* TaIrGe (space group F-43m), ruthenium at the iridium position (RuIr), site fraction 1/8: LDA (remark: doubtful: it includes the strain energy of another functional's geometry) substitution energy E_sub 1.28 eV
* ZrCuAl (space group P-6m2), neutral copper-on-aluminum antisite (CuAl), 36-atom cell, chemical potentials of the pure elements: GGA-PBEsol formation enthalpy 1.20 eV
* titanite-type CaGe2O5 (space group C2/c), iridium at the calcium position (IrCa), site fraction 1/4: SCAN+rVV10 total spin moment ms of the cell 1 μ_B, maximum atom-resolved spin moment 0.779 μ_B
* RuPtNi2Si8 (space group P-1): BEEF-vdW density of states within about 0.4 eV of the Fermi energy 0.259 states/eV per atom
* Ta3Mo5 (space group I4/mmm): EAM (force field) (remark: without LO-TO splitting) highest Γ-point phonon frequency 249 cm-1
* RbAmCO5 (space group P6_3/mmc): HSE maximum atom-resolved spin moment 3.460 μ_B
* Ga6P4AsSb (space group Pm), neutral Sb-on-P antisite (site 1 of 4), 24-atom cell: LDA computed largest spacing between adjacent energy levels near the Fermi level 0.357 eV, computed HOMO-LUMO gap 0.357 eV
* Mg2Cd3S3Te2 (space group R3m): sX-LDA computed direct gap Eg,dir 0.593 eV
* TlSe-type TlInTe2, (101) slab, film thickness 8.1 Å: GGA-PBEsol E_vac − E_CBM 3.98 eV
* Lu2Ge2O7 (space group C2/m), neutral Ge vacancy, 33-atom cell: HISS (remark: doubtful) computed largest spacing between adjacent energy levels near the Fermi level 4.255 eV
* Ba4Sb3 (space group I-43d), neutral missing barium atom (VBa), in the barium-rich limit, using a cell of 28 atoms: HSE (remark: doubtful: it includes the strain energy of another functional's geometry) formation enthalpy 4.10 eV
* Sc5O2 (space group P-1), neutral missing scandium atom (VSc) (site 3 of 3), cell size N_atoms = 28: r²SCAN average outward displacement of the defect's nearest neighbors 0.188 Å, largest displacement magnitude among host-lattice atoms 0.242 Å